{"formula": "SrMgRh2Ga2", "sg": "P-3m1", "xc": "r2SCAN", "hyperbolic bandwidth [eV]": 0.00, "average interband ε₂ between 800 and 2500 nm": 34}
{"formula": "Sr3Ca2Pd2", "sg": "C2/m, monoclinic", "xc": "r2SCAN", "hyperbolic bandwidth [eV]": 0.00, "average interband ε₂ between 800 and 2500 nm": 37}
{"formula": "ScZr2Ru", "sg": "P4mm, tetragonal", "xc": "r2SCAN", "hyperbolic bandwidth [eV]": 0.00, "average interband ε₂ between 800 and 2500 nm": 49}
{"formula": "SrPt3Sn2", "sg": "P6/mmm, hexagonal", "xc": "r2SCAN", "hyperbolic bandwidth [eV]": 0.00, "average interband ε₂ between 800 and 2500 nm": 28}
{"formula": "Y6Se5", "sg": "C2/m, monoclinic", "xc": "r2SCAN+rVV10", "hyperbolic bandwidth [eV]": 0.00, "average interband ε₂ between 800 and 2500 nm": 37}
{"formula": "SrCa2Mg2In2", "sg": "R-3m, rhombohedral", "xc": "r2SCAN", "hyperbolic bandwidth [eV]": 0.00, "average interband ε₂ between 800 and 2500 nm": 23}
{"formula": "Ba2Pd3Sn4Bi", "sg": "P-4m2, tetragonal", "xc": "r2SCAN", "hyperbolic bandwidth [eV]": 0.00, "average interband ε₂ between 800 and 2500 nm": 36}
{"formula": "La2CuGa3", "sg": "P-6m2, hexagonal", "xc": "r2SCAN", "hyperbolic bandwidth [eV]": 0.00, "average interband ε₂ between 800 and 2500 nm": 34}
{"formula": "BaPd2GaSn", "sg": "P4/nmm, tetragonal", "xc": "r2SCAN", "hyperbolic bandwidth [eV]": 0.00, "average interband ε₂ between 800 and 2500 nm": 37}
{"formula": "BaPdZn", "sg": "P6_3/mmc, hexagonal", "xc": "r2SCAN", "hyperbolic bandwidth [eV]": 0.00, "average interband ε₂ between 800 and 2500 nm": 23}
{"formula": "HfVCo", "sg": "Imma, orthorhombic", "xc": "r2SCAN", "hyperbolic bandwidth [eV]": 0.00, "average interband ε₂ between 800 and 2500 nm": 46}
{"formula": "Ba4CuZn", "sg": "P4/mmm, tetragonal", "xc": "r2SCAN+rVV10", "hyperbolic bandwidth [eV]": 0.00, "average interband ε₂ between 800 and 2500 nm": 24}
{"formula": "La5In4Ga", "sg": "P4/mmm", "xc": "r2SCAN", "hyperbolic bandwidth [eV]": 0.00, "average interband ε₂ between 800 and 2500 nm": 41}
{"formula": "Ti3Rh", "sg": "Immm, orthorhombic", "xc": "r2SCAN", "hyperbolic bandwidth [eV]": 0.00, "average interband ε₂ between 800 and 2500 nm": 49}
{"formula": "Mn2Ni4Zn3", "sg": "P-3m1, trigonal", "xc": "r2SCAN", "hyperbolic bandwidth [eV]": 0.00, "average interband ε₂ between 800 and 2500 nm": 20}
{"formula": "ScMg4Zn5", "sg": "P4/mmm", "xc": "r2SCAN", "hyperbolic bandwidth [eV]": 0.00, "average interband ε₂ between 800 and 2500 nm": 68}
{"formula": "Mg2Rh4In2B", "sg": "I4/mmm", "xc": "r2SCAN", "hyperbolic bandwidth [eV]": 0.00, "average interband ε₂ between 800 and 2500 nm": 18}
{"formula": "Ta4NiRh", "sg": "I422", "xc": "r2SCAN", "hyperbolic bandwidth [eV]": 0.00, "average interband ε₂ between 800 and 2500 nm": 54}
{"formula": "La2Pd9In", "sg": "Cmmm, orthorhombic", "xc": "r2SCAN", "hyperbolic bandwidth [eV]": 0.00, "average interband ε₂ between 800 and 2500 nm": 35}
{"formula": "Mn4AuAlC2", "sg": "P-6m2, hexagonal", "xc": "r2SCAN", "hyperbolic bandwidth [eV]": 0.00, "average interband ε₂ between 800 and 2500 nm": 47}
{"formula": "W4Pt5Cu", "sg": "P4/mmm, tetragonal", "xc": "r2SCAN", "hyperbolic bandwidth [eV]": 0.00, "average interband ε₂ between 800 and 2500 nm": 48}
{"formula": "CoNiPt2", "sg": "Pmmm, orthorhombic", "xc": "r2SCAN", "hyperbolic bandwidth [eV]": 0.00, "average interband ε₂ between 800 and 2500 nm": 45}
{"formula": "Ca2Zn4Ga3Ge", "sg": "P-4m2", "xc": "r2SCAN", "hyperbolic bandwidth [eV]": 0.00, "average interband ε₂ between 800 and 2500 nm": 23}
{"formula": "Pt2NiAl", "sg": "Cmmm, orthorhombic", "xc": "r2SCAN", "hyperbolic bandwidth [eV]": 0.00, "average interband ε₂ between 800 and 2500 nm": 32}
{"formula": "Ba2AuIn4Ge3", "sg": "P-4m2, tetragonal", "xc": "r2SCAN", "hyperbolic bandwidth [eV]": 0.00, "average interband ε₂ between 800 and 2500 nm": 37}
{"formula": "Ca2Ni2Au", "sg": "Immm, orthorhombic", "xc": "r2SCAN", "hyperbolic bandwidth [eV]": 0.00, "average interband ε₂ between 800 and 2500 nm": 30}
{"formula": "LaCo2Si", "sg": "P6_3/mmc, hexagonal", "xc": "r2SCAN", "hyperbolic bandwidth [eV]": 0.00, "average interband ε₂ between 800 and 2500 nm": 28}
{"formula": "BaPd4In6", "sg": "P-6m2, hexagonal", "xc": "r2SCAN", "hyperbolic bandwidth [eV]": 0.00, "average interband ε₂ between 800 and 2500 nm": 51}
{"formula": "CaMgGa6", "sg": "Pmm2, orthorhombic", "xc": "r2SCAN", "hyperbolic bandwidth [eV]": 0.00, "average interband ε₂ between 800 and 2500 nm": 54}
{"formula": "La8PdSn2", "sg": "C2/m, monoclinic", "xc": "r2SCAN", "hyperbolic bandwidth [eV]": 0.00, "average interband ε₂ between 800 and 2500 nm": 44}
{"formula": "Cu3Ag", "sg": "P-1, triclinic", "xc": "r2SCAN", "hyperbolic bandwidth [eV]": 0.00, "average interband ε₂ between 800 and 2500 nm": 2.0}
{"formula": "NaPd5As2", "sg": "Immm", "xc": "r2SCAN", "hyperbolic bandwidth [eV]": 0.00, "average interband ε₂ between 800 and 2500 nm": 29}